First-principles data

compound & space group & system & functional & remark & result \\
\hline
wurtzite gallium nitride & - & (B_Ga–Mg_Ga) defect complex, charge -1, C1 symmetry, local vibrational mode: the 6th highest of 8, in a phonon gap & r2SCAN meta-GGA & its lab check passed, but had no case like this & harmonic vibrational frequency shift on substituting ¹⁰B for the defect's ¹¹B 4.1 cm^-1 \\
4H-silicon carbide & - & N_i, 4H polytype, charge 0, Cs symmetry, local vibrational mode: the highest of 4, mainly a stretch of C-N & r2SCAN meta-GGA & - & change in harmonic vibrational frequency on ¹⁵N labelling of the ¹⁴N atom of the defect -20.7 cm^-1; Δν_harm (¹²C→¹³C, one C at 1.38 Å from defect N) -26.8 cm^-1 \\
beta-gallium(III) oxide & C2/m & (C_O–Mg_Ga) defect complex, charge +2, at a 6-fold site of Ga and a 3-fold site of O, C1 symmetry, local vibrational mode: the highest of 2, mainly a stretch of O-C & r2SCAN meta-GGA & its lab check passed, but had no case like this & harmonic vibrational frequency shift on substituting ¹³C for the defect's ¹²C -28.1 cm^-1; Δω_harm (¹⁶O → ¹⁸O at an O site 1.38 Å from the defect C) -16.1 cm^-1 \\
c-silicon & - & (C_Si–N_i) defect complex, charge +1, Cs symmetry, local vibrational mode: the 3rd highest of 5, mainly a stretch of Si-C & r2SCAN meta-GGA & - & change in harmonic vibrational frequency on ¹⁵N labelling of the ¹⁴N atom of the defect -1.3 cm^-1; harmonic vibrational frequency shift on substituting ¹³C for the defect's ¹²C -21.3 cm^-1; change in harmonic wavenumber when one silicon-28 atom 1.69 Å from the defect's nitrogen is replaced by silicon-30 -4.2 cm^-1 \\
quartz (silica) & P3221 & (C_Si–K_i) defect complex, charge +1, C1 symmetry, local vibrational mode: the 3rd highest of 4, in a phonon gap & r2SCAN meta-GGA & its lab check passed, but had no case like this; may depend on the cell's size and k-points & harmonic vibrational frequency shift on substituting ¹³C for the defect's ¹²C -5.2 cm^-1 \\
monoclinic hafnia & P21/c & (Si_Hf–Sn_Hf) defect complex, charge -2, C1 symmetry, local vibrational mode: the 2nd highest of 3 & r2SCAN meta-GGA & its lab check passed, but had no case like this; the structure may be metastable in r2SCAN & ²⁸Si→³⁰Si isotope shift of the harmonic frequency for the defect's Si atom -7.7 cm^-1 \\
monoclinic ZrO2 & P21/c & Nb on Zr's site next to interstitial H, charge -1, C1 symmetry, local vibrational mode: the 3rd highest of 3 & r2SCAN meta-GGA & - & ¹⁶O → ¹⁸O isotope shift of the harmonic frequency for a nearby O atom -4.6 cm^-1 \\
alpha-aluminum oxide & R-3c & (C_Al–C_Al) defect complex, charge -4, C1 symmetry, local vibrational mode: the 2nd highest of 5, shared by the defect's C and C & r2SCAN meta-GGA & its lab check passed, but had no case like this & ¹²C→¹³C isotope shift of the harmonic frequency with both defect C atoms substituted -34.8 cm^-1; Δω_harm (¹⁶O → ¹⁸O at an O site 1.31 Å from the defect C) -25.0 cm^-1 \\
B1 magnesium oxide & - & (B_Mg–Vac_O) defect complex, charge +3, Cs symmetry, local vibrational mode: the highest of 4, mainly a stretch of O-B & r2SCAN meta-GGA & its lab check passed, but had no case like this & harmonic vibrational frequency shift on substituting ¹⁰B for the defect's ¹¹B 42.9 cm^-1; Δω_harm (¹⁶O → ¹⁸O at an O site 1.40 Å from the defect B) -9.6 cm^-1 \\
zinc-blende SiGe & - & (F_i–O_i) defect complex, an ordered alloy, charge -1, Cs symmetry, local vibrational mode: the 6th highest of 7 found about its light atoms, in a phonon gap & r2SCAN meta-GGA & its lab check passed, but had no case like this; the defect has a further local mode, which wasn't calculated & harmonic ¹⁶O → ¹⁸O isotope shift for the defect O atom -0.6 cm^-1 \\